DFT results

Task: estimate the r2SCAN meta-GGA result for LaAuAl$_{4}$Ge$_{2}$ in #166.
Answer: average imaginary part of the interband relative permittivity (800–2500 nm) 15

Task: estimate the r2SCAN meta-GGA result for ScCu$_{2}$In in #194.
Answer: average imaginary part of the interband relative permittivity (800–2500 nm) 23

Task: estimate the r2SCAN meta-GGA result for CaZn$_{4}$Ge$_{2}$ in #10.
Answer: average imaginary part of the interband relative permittivity (800–2500 nm) 22

Task: estimate the r2SCAN meta-GGA result for VCo$_{2}$Rh in #123.
Answer: average imaginary part of the interband relative permittivity (800–2500 nm) 47

Q: What does r2SCAN meta-GGA give for BaCu$_{2}$Ge in #59?
A: The average imaginary part of the interband relative permittivity (800–2500 nm) is 20.

Task: estimate the r2SCAN meta-GGA result for SrAu$_{6}$Zn in #123.
Answer: average imaginary part of the interband relative permittivity (800–2500 nm) 41

Q: What does r2SCAN+rVV10 give for Pd$_{2}$TiTe$_{6}$ in #12?
A: The average imaginary part of the interband relative permittivity (800–2500 nm) is 23.

Task: estimate the r2SCAN meta-GGA result for CaLa$_{2}$Pd$_{2}$ in #127.
Answer: average imaginary part of the interband relative permittivity (800–2500 nm) 36

Q: What does r2SCAN meta-GGA give for Zr4SnSiC2 in P-6m2?
A: The average imaginary part of the interband relative permittivity (800–2500 nm) is 26.

Task: estimate the r2SCAN meta-GGA result for La2ScNiIr2Sn3 in Amm2.
Answer: average imaginary part of the interband relative permittivity (800–2500 nm) 30

Q: What does r2SCAN meta-GGA give for BaCeCuS$_{4}$ in #11?
A: The average imaginary part of the interband relative permittivity (800–2500 nm) is 11.

Q: What does r2SCAN meta-GGA give for BaGeSi in Pmmm?
A: The average imaginary part of the interband relative permittivity (800–2500 nm) is 12.

Task: estimate the r2SCAN meta-GGA result for Y$_{2}$PtAl$_{3}$ in #194.
Answer: average imaginary part of the interband relative permittivity (800–2500 nm) 29

Q: What does r2SCAN meta-GGA give for La2CoInSn in P4/mmm?
A: The average imaginary part of the interband relative permittivity (800–2500 nm) is 36.

Task: estimate the r2SCAN meta-GGA result for Ta$_{2}$IrSi$_{2}$ in #12.
Answer: average imaginary part of the interband relative permittivity (800–2500 nm) 36

Q: What does r2SCAN meta-GGA give for La$_{2}$NiIr$_{3}$Sb$_{4}$ in #115?
A: The average imaginary part of the interband relative permittivity (800–2500 nm) is 28.

Q: What does r2SCAN meta-GGA give for ZrMnCoP$_{2}$ in #119?
A: The average imaginary part of the interband relative permittivity (800–2500 nm) is 37.

Q: What does r2SCAN meta-GGA give for Rh2IrGe4 in C2/m?
A: The average imaginary part of the interband relative permittivity (800–2500 nm) is 13.

Task: estimate the r2SCAN meta-GGA result for Hf$_{2}$MoGa in #123.
Answer: average imaginary part of the interband relative permittivity (800–2500 nm) 24

Task: estimate the r2SCAN meta-GGA result for HfPt$_{4}$Zn$_{2}$Ga in #123.
Answer: average imaginary part of the interband relative permittivity (800–2500 nm) 21

Q: What does r2SCAN meta-GGA give for SrAgGa$_{2}$Si in #44?
A: The average imaginary part of the interband relative permittivity (800–2500 nm) is 22.

Task: estimate the r2SCAN meta-GGA result for Ba6Ag5Zn in Cmmm.
Answer: average imaginary part of the interband relative permittivity (800–2500 nm) 8.0

Task: estimate the r2SCAN+rVV10 result for La$_{2}$SbTe in #123.
Answer: average imaginary part of the interband relative permittivity (800–2500 nm) 2.2

Q: What does r2SCAN meta-GGA give for Ag$_{7}$Au$_{5}$ in #25?
A: The average imaginary part of the interband relative permittivity (800–2500 nm) is 14.

Task: estimate the r2SCAN meta-GGA result for Pr$_{3}$Al$_{4}$Si$_{6}$ in #164.
Answer: average imaginary part of the interband relative permittivity (800–2500 nm) 23

Task: estimate the r2SCAN meta-GGA result for CaRuSn$_{4}$ in #140.
Answer: average imaginary part of the interband relative permittivity (800–2500 nm) 27

Task: estimate the r2SCAN meta-GGA result for Pd$_{5}$PtAu$_{2}$ in #55.
Answer: average imaginary part of the interband relative permittivity (800–2500 nm) 41

Q: What does r2SCAN meta-GGA give for NbNiP in Pnma?
A: The average imaginary part of the interband relative permittivity (800–2500 nm) is 41.

Q: What does r2SCAN meta-GGA give for Au$_{8}$GaAl$_{2}$ in #12?
A: The average imaginary part of the interband relative permittivity (800–2500 nm) is 49.

Task: estimate the r2SCAN meta-GGA result for BaRh2Sn3 in Cmcm.
Answer: average imaginary part of the interband relative permittivity (800–2500 nm) 32

Q: What does r2SCAN+rVV10 give for Ba$_{8}$Pd$_{3}$Pt in #166?
A: The average imaginary part of the interband relative permittivity (800–2500 nm) is 19.

Task: estimate the r2SCAN meta-GGA result for LaPd$_{2}$Au in #166.
Answer: average imaginary part of the interband relative permittivity (800–2500 nm) 23